Computed values

When Ti substituting for Al in B2 RhAl in Pm-3m (1 in 16) is calculated with r2SCAN meta-GGA, the density of states within about 0.4 eV of the Fermi level is 0.364 states/eV per atom. We ran DFT (PBEsol) on FeCo4Pt5 in Pmmm and found that its density of states within about 0.4 eV of the Fermi level is 1.109 states/eV per atom, its spin polarisation near the Fermi level is -52.28 % and its largest spin moment on one atom is 2.952 μB. When vanadium on a lattice site in Ge in P-3m1 (substituted fraction x = 1/36) is calculated with DFT-LDA (remark: doubtful: the moment doesn't fit the electron count, so bands are partly filled on this k-mesh), the calculated gap between filled and empty levels is 0.000 eV. We ran revTPSS on a neutral vacancy on the Ta sublattice in AgTaO3 in R-3c (40-atom simulation cell, with respect to the elemental phases) (remark: doubtful: it includes the strain energy of another functional's geometry) and found that its formation energy is 13.01 eV.